Simulation summary

According to PBE, tetragonal CoFe3Nd2Si4 (P-4m2) has a volume of 15.7 Å³/atom.